Task: estimate the r2SCAN result for Ta2Fe5SiB2 (P4/mbm).
Answer: Im ε_inter at ħω = 3 eV 23 and Im ε_inter at ħω = 5 eV 13

Task: estimate the r²SCAN shifted to the HSE06 gap result for Th₄NpS₁₀ (I4/m).
Answer: long-wavelength limit of the optical refractive index n_∞ 2.62, high-frequency dielectric constant ε_∞ 6.85, refractive index n (λ = 589 nm) 2.81, Δn(λ → ∞) 0.003, birefringence at 589 nm 0.011 and energy at which direct absorption first reaches 1 per micrometre 2.45 eV

Q: What does r2SCAN give for Na₂CaPbF₆ (R3)?
A: The formation enthalpy is -3.2 eV per atom.

Task: estimate the r2SCAN result for the 119Sn Mössbauer parameters of Ca₂LaSn (P4/mmm).
Answer: Sn isomer shift relative to CaSnO₃ or SnO₂ 1.76 mm/s, Sn quadrupole splitting -0.70 mm/s, electric field gradient V_zz at Sn 8.42 ×10²¹ V/m² and EFG asymmetry (Sn) 0.00

Task: estimate the r2SCAN result for SrAlSn₂ (P2₁/m).
Answer: Fermi-level DOS projected onto Sr 4d orbitals (per eV per Sr atom) 0.12, Fermi-level DOS projected onto Al 3p orbitals (per eV per Al atom) 0.19, Fermi-level DOS projected onto Sn 5s orbitals (per eV per Sn atom) 0.038 and Fermi-level DOS projected onto Sn 5p orbitals (per eV per Sn atom) 0.19

Q: What does r²SCAN shifted to the HSE06 gap + spin-orbit coupling give for WMo2Se6 (P-6m2)?
A: The n(E ⊥ c) at 589 nm is 4.65 and the refractive index along the c axis at 589 nm is 3.24.

Q: What does r2SCAN give for La2RhPd (P21/m)?
A: The average Bader volume of La is 22.8 Å³, the average Bader volume of Rh is 26.6 Å³ and the average Bader volume of Pd is 26.5 Å³.

Task: estimate the r2SCAN result for Zr2PtGa8 (P4/mmm).
Answer: bare Drude plasma energy 4.96 eV, minimum unscreened plasma energy over polarizations 3.48 eV, position of the lowest plasmon resonance 14.90 eV, localized surface plasmon resonance quality factor −ε_1/ε_2 at 633 nm 0.16, solar absorptivity of the opaque material 34 % and daylight transmittance of a 10 nm film 22 %